DFT results

Crystal	System	Functional	Shortest Al–H distance [Å]	Al–As interatomic distance [Å]
gaseous AlH3(AsH3)⁻	doublet, in loosely held pieces, anion of: (arsine)trihydridoaluminium	ωB97X-D3(BJ)	1.631	3.668